DFT results

Calculations on Ta3Mo5 (Cmmm) with r²SCAN yield a density of states within about 0.4 eV of the Fermi level of 0.544 states/eV per atom.
Calculations on the (010) surface of Ru₃Co₂Ni₂ (Cm) (6.4 Å film) with BEEF-vdW (remark: doubtful: it includes the strain energy of another functional's geometry) yield a surface energy of 2.54 J/m2.
Calculations on the Nb_Mo defect in Hg₂Mo₂O₇ (P2/c) (1 in 8) with r²SCAN yield a mean distance from the doped site to its 4 nearest neighbours of 1.911 Å.
With r²SCAN, we obtain for Pb2HgO2Cl2 (C2/m) a formation energy of -1.16 eV/atom.
Calculations on Ca₄BiTe₂Br (Cccm) with HSE (remark: doubtful: it includes the strain energy of another functional's geometry) yield a formation energy of -1.63 eV/atom.
Calculations on a two-dimensional crystal of NbFeSe₂ (P2₁/c) (2 layers) with DFT-LDA yield a density of states within about 0.2 eV of the Fermi level of 0.534 states/eV per atom, a spin polarisation near the Fermi level of -7.97 % and a largest spin moment on one atom of 1.905 μB.
With SevenNet-l3i5 (machine-learned potential), we obtain for NbNi3 (P63/mmc) a bulk modulus of 205 GPa.
With r²SCAN, we obtain for Mn2Pd9Ag (P4/mmm) a density of states within about 0.4 eV of the Fermi level of 0.732 states/eV per atom, a spin polarisation near the Fermi level of -21.20 % and a largest spin moment on one atom of 4.279 μB.
With r²SCAN, we obtain for the v_Si⁰ defect (site 3 of 3) in VNi₂Si₃ (P-4m2) (24-atom cell, from the pure elements) (remark: doubtful: it includes the strain energy of another functional's geometry) a formation energy of 2.09 eV.
Calculations on Pd₃Au₂In₂Sn (R3m) with HSE yield a calculated band gap of 0.00 eV.
Calculations on a two-dimensional crystal of NbSnSe₄ (C2/m) (2 layers) with LDA+SOC yield a density of states within about 0.2 eV of the Fermi level of 0.461 states/eV per atom.
Calculations on SrSn₂Se₃ (C2/m) with r²SCAN yield a lattice constant a of 7.490 Å, a lattice constant b of 13.02 Å and a lattice constant c of 4.333 Å.
With HSE, we obtain for the (010) surface of Pb2SnSSe2 (Imm2) (12.0 Å film) a calculated band gap of 1.54 eV.
Calculations on the Br_S defect in Sc₃CrS₆ (R-3) (16.7% Br) with r²SCAN yield a lattice constant a of 6.479 Å, a lattice constant c of 18.21 Å, a mean distance from the doped site to its 4 nearest neighbours of 2.870 Å and a change in volume per atom of 7.829 %.
With r²SCAN, we obtain for ordered K₀.₂₅Rb₀.₇₅LiTe (I4mm) a mean electron effective mass of 0.26 m_e.
With HSE, we obtain for the V_In⁰ defect (site 5 of 6) in In₂NP (Cm) (36-atom cell) (remark: doubtful: the moment doesn't fit the electron count, so bands are partly filled on this k-mesh) a calculated gap between filled and empty levels of 0.000 eV, a net spin moment of the cell of 2.25 μB and a largest spin moment on one atom of 0.752 μB.
With GGA-PBEsol, we obtain for RaI3Br (P1) a hole mass (harmonic mean over directions) of 2.213 m_e.
Calculations on MgHfNiZn (F-43m) with DFT-LDA (remark: doubtful: it includes the strain energy of another functional's geometry) yield a formation energy of -0.27 eV/atom.
With rVV10, we obtain for ordered Al₂Se₀.₅S₂.₅ (Cm) a formation energy of -1.14 eV/atom.
With GGA-PBEsol, we obtain for the (001) surface of Y2NiF8 (C2/m) (8.6 Å film) a net magnetic moment of 0.18 μB/atom.
Calculations on Ba substituting for Sr in KSr2Nb3O9 (P-3m1) (1 in 4) with r²SCAN yield a lattice constant a of 5.707 Å, a lattice constant c of 6.983 Å, a mean distance from the doped site to its 12 nearest neighbours of 2.861 Å and a change in volume per atom of 0.822 %.
Calculations on a neutral Cd vacancy (site 2 of 3) in Cd7HgS2Se6 (P3m1) (32-atom cell, from the pure elements) with GGA-PBEsol yield a formation energy of 3.32 eV.
Calculations on La₂Pt₃MnSi₄ (P-4m2) with HSE yield a density of states within about 0.4 eV of the Fermi level of 0.342 states/eV per atom, a spin polarisation near the Fermi level of -1.15 % and a largest spin moment on one atom of 4.212 μB.
Calculations on P substituting for Ge in GeSi4 (I41/a) (1 in 8) with GGA-PBEsol yield a substitution energy of 0.20 eV.
With SevenNet-0 (machine-learned potential), we obtain for Rh2AgZn3 (P4/mmm) a bulk modulus of 112 GPa.
Calculations on the (10-10) surface of La₂RhAs₂ (P6₃/mmc) (11.0 Å film) with HSE (remark: doubtful: it includes the strain energy of another functional's geometry) yield a surface energy of 1.24 J/m2.
Calculations on a (110)-cut slab of ordered SrMg₀.₅Zn₀.₅ (about 8 Å thick) with PBEsol+D3(BJ) yield a work function of 2.90 eV.
Calculations on the (010) surface of MgIn₂ (Cm) (6.7 Å film) with HSEsol yield a calculated band gap of 0.00 eV.
With r2SCAN+SOC, we obtain for Y substituting for La in La3CSb (Pm-3m) (1 in 24) a density of states within about 0.4 eV of the Fermi level of 0.673 states/eV per atom.
Calculations on a (001)-cut slab of TiIn (about 10 Å thick ({10-10} on the underlying hexagonal axes), with Ga for the outermost In) with SOGGA yield a density of states within about 0.2 eV of the Fermi level of 1.194 states/eV per atom, a spin polarisation near the Fermi level of -16.18 % and a largest spin moment on one atom of 0.751 μB.
Calculations on ordered Ga₀.₈Al₀.₁In₀.₁As₀.₂P₀.₈ (C2) with GGA-PBEsol yield a volume of 21.1 Å³/atom.
Calculations on Co₃NiCu₂ (P-6m2) with PET-OMat-S (machine-learned potential) yield a shear modulus (Hill average) of 74.62 GPa, a Young's modulus (Hill average) of 195.8 GPa, an elastic constant C11 of 295.0 GPa, an elastic constant C12 of 139.4 GPa, an elastic constant C13 of 94.64 GPa and an elastic constant C33 of 317.4 GPa.